First-principles data

[r2SCAN+rVV10] Hg2Te3Zn in Cc, #9, at T = 300 K: median mean free path (MFP) of heat-conducting phonons = 34 nm, median velocity of the phonons responsible for heat conduction = 1.4 km/s, median lifetime of heat-carrying phonons = 28 ps